DFT results

SevenNet-l3i5 (machine-learned potential) gives Ni2Mo [No. 63] (remark: without LO-TO splitting) a top optical phonon of 241 cm-1.